DFT results

According to HSE06-D3(BJ)//r2SCAN+rVV10 with a ωB97M-V cluster correction, the etch step (*Si)(*SiH)2Si(OH) + H2O(g) + NH3(g) → (*Si)(*SiH)Si(OH)2 + *SiH2 + NH3(g) (H2O breaking the Si-Si chain bond, with NH3 as the proton's relay) on Si(110):H (1 H per top Si) (cell area 1.25 nm²) (remark: r2SCAN+rVV10 missed its lab check on barriers) has an activation barrier (from the adsorbed state) of 2.44 eV, a transition-state energy (relative to the separated reactants) of 1.60 eV and a reverse barrier (from the adsorbed products) of 1.99 eV.
According to rev-vdW-DF2//r2SCAN+rVV10, the reaction O-H* + SiMe3(NC4H8) → O-SiMe3* + pyrrolidine (first ligand exchange) on a-SiO₂ with 4.1 OH/nm² (1.45 nm² supercell) (remark: r2SCAN+rVV10 missed its lab check on barriers; a barrierless path may exist; one patch of a glass that a learned potential made; the saddle covers only part of the step) has an activation barrier (from an intermediate) of 0.59 eV, a transition-state energy (relative to the separated reactants) of -0.66 eV, a reverse barrier (from the adsorbed products) of 1.14 eV and an overall barrier (largest rise from any state to a later one, desorption included) of 0.91 eV.